P21/c monoclinic phase of Hf0.5Zr0.5O2 with La dopants on 6.25% of cation sites and P co-dopants on 6.25%, no applied stress, one SQS realization with cell contents Hf14Zr14La2P2O64 by PBEsol (remark: not checked against measurements) -> mean optical permittivity 4.94
tetragonal (P42/nmc) HfO2 with Ba on 9.38% of the cation sites and compensating vacancies on 4.69% of the O sites, stress-free, one quasi-random Hf29Ba3O61 cell by r²SCAN (remark: not checked against measurements; the tetragonal cell is distorted, and is tetragonal only on average) -> mean optical permittivity 4.60
Nb/N co-substituted tetragonal HfO2 of space group P42/nmc, with Nb on 12.5% of cation sites and N on 6.25% of anion sites, no applied stress, one SQS realization with cell contents Hf28Nb4O60N4 by r2SCAN+rVV10 (remark: not checked against measurements; the tetragonal cell is distorted, and is tetragonal only on average) -> mean optical permittivity 5.13
polar Pca2₁ phase of HfO2 with 6.25 cat.% Si, no applied stress, one SQS realization with cell contents Hf30Si2O64 by r2SCAN+rVV10 (remark: not checked against measurements) -> mean optical permittivity 4.64
aluminum- and gallium-doped Pca2_1 ZrO2 with the two dopants on 3.12% and 3.12% of the cation sites respectively and 1.56% of the O sites vacant for charge compensation, no applied stress, one SQS realization with cell contents Zr30AlGaO63 by LDA (remark: not checked against measurements) -> mean optical permittivity 5.40
polar orthorhombic (Pca21) Hf0.5Zr0.5O2 with Al on 18.8% of the cation sites and compensating vacancies on 4.69% of the O sites, stress-free, one quasi-random Hf13Zr13Al6O61 cell by HSE06 (remark: not checked against measurements) -> mean optical permittivity 4.24
tetragonal (P42/nmc) HfO2:Y with Y at a cation-site fraction of 6.25% and compensating V_O at an O-site fraction of 1.56%, in-plane lattice fixed to the polar phase's (001) plane at +2% biaxial strain, most stable orientation of this phase, one Hf30Y2O63 special quasirandom structure by PBEsol (remark: not checked against measurements; the tetragonal cell is distorted, and is tetragonal only on average) -> mean optical permittivity 4.91
Lu,Ta-codoped polar orthorhombic Hf0.5Zr0.5O2 (Pca2₁) with 12.5% Lu and 12.5% Ta on the cation sites, no applied stress, one SQS realization with cell contents Hf12Zr12Lu4Ta4O64 by HSE06 (remark: not checked against measurements) -> mean optical permittivity 4.56
silicon-doped tetragonal-phase HfO2 (P42/nmc), doping level 6.25% of cation sites, in-plane lattice fixed to the polar phase's (001) plane at -3% biaxial strain, most stable orientation of this phase, one Hf30Si2O64 special quasirandom structure by LDA (remark: not checked against measurements; the tetragonal cell is distorted, and is tetragonal only on average) -> mean optical permittivity 5.03
tetragonal (P42/nmc) ZrO2 with Sc on 6.25% of the cation sites and V on 6.25% of the cation sites, stress-free, one quasi-random Zr28Sc2V2O64 cell by r²SCAN (remark: not checked against measurements; the tetragonal cell is distorted, and is tetragonal only on average; the cell is held, and may deform if free) -> mean optical permittivity 5.12
polar Pca2₁ phase of Hf0.5Zr0.5O2 with 12.5 cat.% Ti, no applied stress, one SQS realization with cell contents Hf14Zr14Ti4O64 by r2SCAN+rVV10 (remark: not checked against measurements) -> mean optical permittivity 5.14
tetragonal (P42/nmc) ZrO2:In with In at a cation-site fraction of 6.25% and compensating V_O at an O-site fraction of 1.56%, in-plane lattice fixed to the polar phase's (111) plane at +2% biaxial strain, most stable orientation of this phase, one Zr30In2O63 special quasirandom structure by PBEsol (remark: not checked against measurements; the tetragonal cell is distorted, and is tetragonal only on average) -> mean optical permittivity 5.44
tetragonal (P42/nmc) Hf0.5Zr0.5O2 with Ce on 6.25% of the cation sites, clamped to the polar phase's (111) plane at +1% biaxial strain, in its own lowest orientation, one quasi-random Hf15Zr15Ce2O64 cell by r²SCAN (remark: not checked against measurements; the tetragonal cell is distorted, and is tetragonal only on average; the atoms moved further after the cell was relaxed, which leaves some stress) -> mean optical permittivity 5.01
tetragonal ZrO2 in P42/nmc with Y at 6.25% of the cation sites, compensating O vacancies at 1.56% and non-compensating O vacancies at 1.56% of the O sites, no applied stress, one SQS realization with cell contents Zr30Y2O62 by r²SCAN (remark: not checked against measurements) -> mean optical permittivity 5.21
tetragonal (P42/nmc) Hf0.5Zr0.5O2 with Al on 6.25% of the cation sites, Gd on 6.25% of the cation sites and compensating vacancies on 3.12% of the O sites, stress-free, one quasi-random Hf14Zr14Al2Gd2O62 cell by LDA (remark: not checked against measurements; the tetragonal cell is distorted, and is tetragonal only on average) -> mean optical permittivity 5.13
titanium-doped tetragonal-phase HfO2 (P42/nmc), doping level 6.25% of cation sites, in-plane lattice fixed to the polar phase's (111) plane at -2% biaxial strain, most stable orientation of this phase, one Hf30Ti2O64 special quasirandom structure by r2SCAN+rVV10 (remark: not checked against measurements; the tetragonal cell is distorted, and is tetragonal only on average) -> mean optical permittivity 4.72
polar orthorhombic (Pca21) Hf0.5Zr0.5O2 with N on 9.38% of the anion sites and compensating vacancies on 4.69% of the O sites, stress-free, one quasi-random Hf16Zr16O55N6 cell by r2SCAN+rVV10 (remark: not checked against measurements; a more distorted form of the stress-free polar phase is lower) -> mean optical permittivity 5.16
polar orthorhombic (Pca21) HfO2 with In on 12.5% of the cation sites and Ta on 12.5% of the cation sites, stress-free, one quasi-random Hf24In4Ta4O64 cell by LDA (remark: not checked against measurements) -> mean optical permittivity 5.28
tetragonal (P42/nmc) Hf0.25Zr0.75O2:Sr with Sr at a cation-site fraction of 3.12% and compensating V_O at an O-site fraction of 1.56%, no applied stress, one SQS realization with cell contents Zr24Hf7SrO63 by HSE06 (remark: not checked against measurements; the tetragonal cell is distorted, and is tetragonal only on average) -> mean optical permittivity 4.59
monoclinic (P21/c) ZrO2 with Te on 3.12% of the cation sites, stress-free, one quasi-random Zr31TeO64 cell by LDA (remark: not checked against measurements) -> mean optical permittivity 5.37
P42/nmc-phase HfO2 (tetragonal), in-plane cell vectors of the polar phase's (001) plane scaled by -3% biaxial strain, own orientation of lowest energy by r2SCAN+rVV10 (remark: not checked against measurements) -> mean optical permittivity 4.77
tetragonal (P42/nmc) ZrO2 with Nb on 6.25% of the cation sites and N on 3.12% of the anion sites, stress-free, one quasi-random Zr30Nb2O62N2 cell by r²SCAN (remark: not checked against measurements) -> mean optical permittivity 5.23
P42/nmc tetragonal ZrO2 containing 12.5% lutetium and 12.5% niobium on the metal sites, no applied stress, one SQS realization with cell contents Zr24Lu4Nb4O64 by HSE06 (remark: not checked against measurements) -> mean optical permittivity 4.71
P21/c HfO2 containing clusters of neighboring substitutional Ce atoms at an overall cation fraction of 12.5%, no external stress, supercell composition Hf28Ce4O64 by r2SCAN+rVV10 (remark: not checked against measurements) -> mean optical permittivity 4.84
tetragonal (P42/nmc) ZrO2:Lu with Lu at a cation-site fraction of 6.25% and compensating V_O at an O-site fraction of 1.56%, no applied stress, one SQS realization with cell contents Zr30Lu2O63 by PBEsol (remark: not checked against measurements) -> mean optical permittivity 5.51
tetragonal (P42/nmc) Hf0.5Zr0.5O2:Sr with Sr at a cation-site fraction of 3.12% and compensating V_O at an O-site fraction of 1.56%, in-plane lattice fixed to the polar phase's (111) plane at -1% biaxial strain, most stable orientation of this phase, one Zr16Hf15SrO63 special quasirandom structure by LDA (remark: not checked against measurements; the tetragonal cell is distorted, and is tetragonal only on average) -> mean optical permittivity 5.31
polar orthorhombic (Pca21) ZrO2 with Gd on 6.25% of the cation sites and compensating vacancies on 1.56% of the O sites, no applied stress, one SQS realization with cell contents Zr30Gd2O63 by r²SCAN (remark: not checked against measurements) -> mean optical permittivity 4.96
P42/nmc tetragonal HfO2 containing 6.25% scandium and 6.25% tantalum on the metal sites, no applied stress, one SQS realization with cell contents Hf28Sc2Ta2O64 by r2SCAN+rVV10 (remark: not checked against measurements; the cell is held, and may deform if free) -> mean optical permittivity 4.80
tetragonal (P42/nmc) ZrO2 with Y on 12.5% of the cation sites and compensating vacancies on 3.12% of the O sites, with the dopants clustered on neighbouring sites, no external stress, supercell composition Zr28Y4O62 by LDA -> mean optical permittivity 5.41
t-phase (P42/nmc) ZrO2 with Al and Ce dopants on 6.25% and 3.12% of the cation sites and compensating vacancies on 1.56% of the O sublattice, no applied stress, one SQS realization with cell contents Zr29Al2CeO63 by r2SCAN+rVV10 (remark: not checked against measurements; the tetragonal cell is distorted, and is tetragonal only on average) -> mean optical permittivity 5.00
monoclinic (P21/c) ZrO2 with Lu on 12.5% of the cation sites and compensating vacancies on 3.12% of the O sites, stress-free, one quasi-random Zr28Lu4O62 cell by r2SCAN+rVV10 (remark: not checked against measurements) -> mean optical permittivity 4.73
tetragonal (P42/nmc) HfO2 with Al on 6.25% of the cation sites and compensating vacancies on 1.56% of the O sites, clamped to the polar phase's (001) plane at 0% biaxial strain, in its own lowest orientation, one quasi-random Hf30Al2O63 cell by LDA (remark: not checked against measurements; the tetragonal cell is distorted, and is tetragonal only on average) -> mean optical permittivity 5.03